Computed values

Task: estimate the PET-MAD-S 1.6+D3(BJ) (machine-learned potential) result for Ba3Sn2As4 (P21/c) (+3.6% uniaxial strain along [001], other dimensions held).
Answer: energy relative to the unstrained cell 8.688 meV/atom and uniaxial stress, positive in tension 2.309 GPa

Q: What does PET-OMAD-S (machine-learned potential) give for a sheet of ZnSnBr6 (+1% biaxial strain in its plane)?
A: The energy relative to the unstrained cell is 0.855 meV/atom and the mean in-plane stress, positive in tension is 0.286 N/m.

Task: estimate the PBE+D3(BJ) result for 2H-WSSe (+1.5% shear strain between [1-100] and [11-20]).
Answer: energy relative to the unstrained cell 1.191 meV/atom and shear stress 1.369 GPa

Q: What does SevenNet-l3i5 (machine-learned potential) give for trigonal Sr3GeS (P3m1) (+2% biaxial strain in the (0001) plane)?
A: The energy relative to the unstrained cell is 5.244 meV/atom and the mean in-plane stress, positive in tension is 1.200 GPa.

Q: What does PET-OMat-S+D3(BJ) (machine-learned potential) give for trigonal Sn2S3Se (P3m1) (+3% biaxial strain in the (11-20) plane, other dimensions held)?
A: The energy relative to the unstrained cell is 10.02 meV/atom and the mean in-plane stress, positive in tension is 2.162 GPa.

Q: What does PET-OMat-S (machine-learned potential) give for B2 AuMg (Pm-3m) (+3.6% uniaxial strain along [001], other dimensions held)?
A: The energy relative to the unstrained cell is 7.071 meV/atom and the uniaxial stress, positive in tension is 3.358 GPa.

Q: What does LDA give for hexagonal Ba2AgAuBi2 (P-6m2) (-1% uniaxial strain along [0001])?
A: The energy relative to the unstrained cell is 0.503 meV/atom and the uniaxial stress, positive in tension is -0.430 GPa.

Q: What does PET-OMAD-S (machine-learned potential) give for Ge11Si (Cm) (+0.5% biaxial strain in the (010) plane)?
A: The energy relative to the unstrained cell is 0.499 meV/atom and the mean in-plane stress, positive in tension is 0.703 GPa.

Task: estimate the GFN1-xTB (tight binding) result for monoclinic Ti6CN5 (C2/m) (+2.25% biaxial strain in the (100) plane).
Answer: energy relative to the unstrained cell 12.12 meV/atom and mean in-plane stress, positive in tension 8.645 GPa

Task: estimate the MACE-MPA-0 (machine-learned potential) result for In4GaP5 (Imm2) (-3.6% uniaxial strain along [001]).
Answer: energy relative to the unstrained cell 5.648 meV/atom and uniaxial stress, positive in tension -1.971 GPa

Q: What does PET-OMat-S+D3(BJ) (machine-learned potential) give for Sb4S3Te3 (C2/m) (+1% biaxial strain in the (001) plane)?
A: The energy relative to the unstrained cell is 1.039 meV/atom and the mean in-plane stress, positive in tension is 0.577 GPa.

Task: estimate the GFN1-xTB (tight binding) result for willemite-II Si3N4 (-2.4% uniaxial strain along [111]).
Answer: energy relative to the unstrained cell 6.260 meV/atom and uniaxial stress, positive in tension -8.054 GPa